## InGaAl2Se5S [Pm]
r2SCAN+D3(BJ) results
remark: doubtful: it includes the strain energy of another functional's geometry
ΔH_mix relative to InGaAl2Se6 (Pm) and InGaAl2S6 (Pm): 13.27 meV atom⁻¹